Computed values

formula, case, functional, remark, result
Σ = 3 asymmetrical [1-10] tilt boundary (77-8)/(-1-14) in b.c.c. tantalum, -, DFT-r2SCAN, not checked against measurements, "work of decohesion to relaxed, pristine free surfaces 5.34 J/m2; Griffith work of fracture of the perfect crystal on the boundary planes 5.87 J/m2"
reaction H2* → 2 H* on Si-terminated TiSi(210) (axes b < c < a), -, optB88-vdW//rev-vdW-DF2, not checked against measurements, energy of reaction with all species adsorbed separately -0.07 eV
bare Ru(0001) surface, "reaction RuO4 → RuO4* (between the inhibitors) at a full inhibitor layer of ethanethiol (bound by EtSH → C2H5S* + ½ H2; 6.3 per nm²), cell footprint 1.57 nm², gas pressure set to 10 Pa", transition-state theory on optB88-vdW//r2SCAN+rVV10, "not checked against measurements; each molecule is taken to wait as the bound ion; from a constrained structure, not a true saddle; the adsorbed precursor is ionized, so this holds only at about one per cell; the inhibitors move aside, over an unknown barrier; the top may be a constrained point on the way into the layer; with estimated vibrations", decadic logarithm of the rate coefficient in s⁻¹ for reaction out of the adsorbed state at 250 °C 4.0
fourth transition state in the aqueous cleavage of the Si-N bond of Si(NH2)2F-NHSiH3 (a cluster model of silicon nitride) by HF2⁻, "1 further explicit water, etchant at 1 mol/L, associative path; at this point: H transfer", B3LYP-D4/C-PCM, -, Si–N(leaving group) distance 1.918 Å; imaginary-mode frequency νi (magnitude) 876 cm⁻¹